Simulation summary

Crystal	Symmetry	Method	Remark	LO phonon at Γ [cm⁻¹]	lab value
trigonal BiTeI	P3m1	RPBE	it relaxed far from the starting structure; the highest of several in any direction	142	-
Cr2O3	R-3c	r2SCAN+D3	the highest of several in any direction; with HSE06's ε∞	754	-
rhombohedral chromium bromide CrBr3	R-3	HSE06+D3	D3 may have made this false; the highest of several in any direction	328	-
spinel HgCr2S4	-	r2SCAN	the highest of several; with HSE06's ε∞	376	-
wurtzite BeO	-	BLYP	the highest of several in any direction	1061	zone-centre LO phonon 32.7 THz
3R-CuInO2	-	LDA	the highest of several in any direction	727	-
Rb2ZrF6	P-3m1	r2SCAN	the highest of several in any direction	582	-
tetragonal TmPO4	I4_1/amd	PBE0	the highest of several in any direction	1211	-